Crystal	Space group	Case	experiment	Method	Remark	Result
Ge2 Pd1 Pt1	Pmc2_1	-	-	optB86b-vdW	-	density of states N(E) averaged over approximately EF ± 0.4 eV 0.292 states/eV per atom
In3 Mg3 Si2	Pm	-	-	LDA	-	density of states N(E) averaged over approximately EF ± 0.4 eV 0.373 states/eV per atom
Al1 La1 Pt2 Si1	P4/nmm	-	-	GGA-PBE	-	density of states N(E) averaged over approximately EF ± 0.4 eV 0.549 states/eV per atom
Cu3TeSe	Pmm2	3 + 3 superlattice	-	GGA-PBE	-	density of states N(E) averaged over approximately EF ± 0.4 eV 0.429 states/eV per atom
body-centered cubic tantalum	-	-	plasma energy 6.2 eV	SCAN	-	density of states N(E) averaged over approximately EF ± 0.4 eV 1.243 states/eV per atom; orientationally averaged unscreened plasma frequency 9.390 eV; direction-averaged ρλ 4.050 10⁻¹⁶ Ω m²
Br3 Cl3 Zr2	P-62m	-	-	rev-vdW-DF2	doubtful	density of states N(E) averaged over approximately EF ± 0.4 eV 0.293 states/eV per atom
C1 Hf4 N3	C2/m	-	-	MS2	-	density of states N(E) averaged over approximately EF ± 0.4 eV 0.257 states/eV per atom
As2 La1 Rh2 Y1	Pmm2	superlattice, 2/2 stacking	-	r²SCAN	-	density of states N(E) averaged over approximately EF ± 0.4 eV 0.526 states/eV per atom
Be2 Co1 Fe2 Ni1 Si2	P-4m2	superlattice, 1/1 stacking	-	GGA-PBEsol	-	density of states N(E) averaged over approximately EF ± 0.4 eV 0.348 states/eV per atom
Ni2 Pd1 Pt1 Zn4	Pmmm	superlattice, 2/2 stacking	-	GGA-PBEsol	-	density of states N(E) averaged over approximately EF ± 0.4 eV 0.304 states/eV per atom
Al1 Ga1 Ni2	P4/mmm	-	-	LDA	-	density of states N(E) averaged over approximately EF ± 0.4 eV 0.441 states/eV per atom
Mo1 Nb1 S4	Cm	-	-	LDA	doubtful	density of states N(E) averaged over approximately EF ± 0.4 eV 0.436 states/eV per atom
Hf1 N3 Nb1 Zr1	P3m1	-	-	RPBE	-	density of states N(E) averaged over approximately EF ± 0.4 eV 0.363 states/eV per atom
PdAuBi8	C222	-	-	SCAN	-	density of states N(E) averaged over approximately EF ± 0.4 eV 0.525 states/eV per atom
Ti2FeNiSn2	P-4m2	1 + 1 superlattice	-	GGA-PBE	-	density of states N(E) averaged over approximately EF ± 0.4 eV 0.821 states/eV per atom; near-EF spin polarization -35.39 %; highest spin magnetic moment among all atomic sites 1.480 μ_B
Hf1 Nb2 Si8 Ti1	Amm2	-	-	GGA-PBE	-	density of states N(E) averaged over approximately EF ± 0.4 eV 0.408 states/eV per atom
Fe3 Ni1	P4/mmm	-	-	WC	-	density of states N(E) averaged over approximately EF ± 0.4 eV 1.120 states/eV per atom; near-EF spin polarization -43.81 %; highest spin magnetic moment among all atomic sites 2.602 μ_B
Pd2 Pt1 Sn1 Te4	P-1	superlattice, 2/2 stacking	-	LDA	-	density of states N(E) averaged over approximately EF ± 0.4 eV 0.485 states/eV per atom
Pd1 Rh1	Pmmn	superlattice, 2/2 stacking	-	GGA-PBE	-	density of states N(E) averaged over approximately EF ± 0.4 eV 1.667 states/eV per atom; orientationally averaged unscreened plasma frequency 5.540 eV; direction-averaged ρλ 5.618 10⁻¹⁶ Ω m²
Pd1 Pt1 Si1	I-4m2	-	-	GGA-PBEsol	-	density of states N(E) averaged over approximately EF ± 0.4 eV 0.421 states/eV per atom
Hf1 O4 V1	I-4m2	-	-	PBE+U	doubtful	density of states N(E) averaged over approximately EF ± 0.4 eV 0.399 states/eV per atom; near-EF spin polarization 100 %
1T-TiSe2	P-3m1	-	-	LDA	doubtful	density of states N(E) averaged over approximately EF ± 0.4 eV 0.338 states/eV per atom
C1 N1 Nb1 Ta1	P3m1	superlattice, 2/2 stacking	-	GGA-PBEsol	-	density of states N(E) averaged over approximately EF ± 0.4 eV 0.364 states/eV per atom
Ag1 Au2 In1	Pmm2	-	-	r²SCAN	-	density of states N(E) averaged over approximately EF ± 0.4 eV 0.247 states/eV per atom
Al2 In2 N1 P1 Sb2	P3m1	superlattice, 1/1 stacking	-	r²SCAN	-	density of states N(E) averaged over approximately EF ± 0.4 eV 0.124 states/eV per atom
Co6 Mo1 W1	P-6m2	-	-	LDA	-	density of states N(E) averaged over approximately EF ± 0.4 eV 0.962 states/eV per atom; near-EF spin polarization -2.43 %; highest spin magnetic moment among all atomic sites 0.188 μ_B
cubic Laves phase SrPt2	-	-	-	vdW-DF2	doubtful	density of states N(E) averaged over approximately EF ± 0.4 eV 0.539 states/eV per atom
Mo1 N4 W1 Zr2	P-6m2	superlattice, 3/3 stacking	-	GGA-PBEsol	-	density of states N(E) averaged over approximately EF ± 0.4 eV 0.413 states/eV per atom
Fe1 Ni2 Pd1	Pmm2	-	-	GGA-PBEsol	-	density of states N(E) averaged over approximately EF ± 0.4 eV 0.931 states/eV per atom; near-EF spin polarization -60.82 %; highest spin magnetic moment among all atomic sites 3.040 μ_B
Ge1 In3 Mg3 Si1	Pm	superlattice, 1/1 stacking	-	GGA-PBEsol	-	density of states N(E) averaged over approximately EF ± 0.4 eV 0.369 states/eV per atom
C1 N3 Ti4	Cmmm	-	-	revTPSS	-	density of states N(E) averaged over approximately EF ± 0.4 eV 0.349 states/eV per atom
Co1 La2 Mn1 Si2	P-4m2	-	-	GGA-PBE	doubtful: the average over energy may be far from the value at the Fermi level itself, and can even change the other way	density of states N(E) averaged over approximately EF ± 0.4 eV 0.839 states/eV per atom